DFT results

Q: What does HSE06 give for Sn16SbB7F56 (Cm, No. 8)?
A: The calculated electronic band gap is 4.65 eV.

Task: estimate the HSE06 result for BeK2Se2 (Ibam, No. 72).
Answer: calculated electronic band gap 3.77 eV

Task: estimate the r2SCAN+rVV10 result for HgCu2SiTeS3 (Cm, No. 8).
Answer: calculated electronic band gap 0.54 eV

Task: estimate the HSE06 result for Zr11CeO24 (P1, No. 1).
Answer: calculated electronic band gap 3.91 eV

Q: What does HSE06 give for InYN2 (Pna2_1, No. 33)?
A: The calculated electronic band gap is 2.59 eV.

Task: estimate the B3LYP result for BeZnSe2 (I-42d, No. 122).
Answer: calculated electronic band gap 3.72 eV

Q: What does r²SCAN give for Au4Mg4Ca3 (Immm, No. 71)?
A: The calculated electronic band gap is 0.00 eV.

Q: What does HSE06 give for silicon monoselenide (SiSe) (I4_1/amd, No. 141)?
A: The calculated electronic band gap is 1.66 eV.